monoclinic AgAuCl4 (space group C2/c, no. 15)
functional: rVV10
harmonic average of the effective mass of holes over crystal directions: 1.250 mₑ

orthorhombic Ca3Mg2In2(001) (space group Immm, no. 71), 10.5 Å slab
functional: SevenNet-0 (machine-learned potential)
specific surface energy: 0.35 J/m²

monoclinic Sr3V2O8(100) (space group C2, no. 5), 8.7 Å slab
functional: DFT-PBEsol
IP: 5.85 eV

orthorhombic NbWMo4(100) (space group Cmm2, no. 35), 6.3 Å slab
functional: DFT-r2SCAN
mean nearest-neighbour (NN) spacing: 2.521 Å
film thickness measured between the outermost atomic centers: 4.822 Å
smallest interatomic separation: 2.460 Å